Simulation summary

[LAK] YGaAl2N4 in #12, -1% [100] uniaxial strain (remark: doubtful: it relaxed to a cell whose proportions differ from the given one's by over 8%): cell volume per atom = 11 Å³ per atom